(101) facet of SiO2 (α-cristobalite) terminated by NH2 at an areal density of 4.9 nm⁻², band of the symmetric N-H stretch of weakly hydrogen-bonded NH2 bonded to Si (the higher in wavenumber of 2 such; 3 modes per cell) at the reacting site before the step N-H* + HfCl4 → N-HfCl3* + HCl, in-plane cell area of 1.6 nm² by GGA-PBEsol (remark: not checked against measurements; one of several forms of this termination) -> infrared intensity per cell for polarization perpendicular to the surface 0.6 km/mol